DFT results

formula; symmetry; case; functional; remark; Fermi contact term of the ¹¹⁹Sn hyperfine interaction [MHz]; A_dip(¹¹⁹Sn) (A∥ = A_iso + 2A_dip) [MHz]
rutile SnO2; P42/mnm; Cr on Sn's site, charge +2, spin 1, about C2v symmetry, nucleus: Sn with 6 O at 2.02 to 2.21 Å, 4.08 Å from the atom with the most spin, mean of 2 alike; r2SCAN on HSE06 geometries; the isotropic part lacks core polarization; 62.4; 2.95